Within r2SCAN, CsZnAs (P4/nmm) is found to have a crystal density of 5.265 g/cm3, an average distance from each atom to its closest neighbor of 2.915 angstrom, a lattice constant a of 4.407 angstrom and a ⟨d_NN⟩ (Zn site, 4-fold coordination) of 2.613 angstrom.

BeTe (P3̄m1) was studied in PET-OMAD-S+D3(BJ) (machine-learned potential), where its κ_l,avg (300 K) equals 19.16 W m⁻¹ K⁻¹, its lattice thermal conductivity perpendicular to the c axis at 300 K equals 27.23 W m⁻¹ K⁻¹, its c-axis lattice thermal conductivity at 300 K equals 3.014 W m⁻¹ K⁻¹ and its mean κ_lat of the monoisotopic crystal at T = 300 K equals 20.86 W m⁻¹ K⁻¹.

Within PBEsol, RbKGaF₅ (Pmmm) is found to have a total (electronic + ionic) dielectric constant of 7.0.

Within PET-MAD-S 1.6+D3(BJ) (machine-learned potential), Na₄RaP₂ (R3̄m) is found to have an elastic stiffness c44 of 18.08 GPa, a Poisson's ratio (Voigt–Reuss–Hill average) of 0.221, a v_L (polycrystal) of 4.229 km/s, a transverse elastic wave velocity in the polycrystal of 2.531 km/s and an elastic Debye temperature θ_D of 282.8 K.